Q: What does transition-state theory on optB88-vdW//r²SCAN+rVV10 give for the reaction O-H* + Si2H6 → O-SiH2(SiH3)* + H2 on a-SiO2 slab with 4.1 surface OH per nm² (1.45 nm² slab cell, gas phase at 10 Pa) (remark: r2SCAN+rVV10 missed its lab check on sticking probabilities; one patch of a glass that a learned potential made; the slab has a lower form)?
A: The log10 of the net rate per site in s⁻¹, ignoring competing reactions (150 °C) is -10.1, the log10 of the net rate per site in s⁻¹, ignoring competing reactions (250 °C) is -8.3, the log10 of the net rate per site in s⁻¹, ignoring competing reactions (350 °C) is -7.0 and the log10 of the net rate per site in s⁻¹, ignoring competing reactions (450 °C) is -6.1.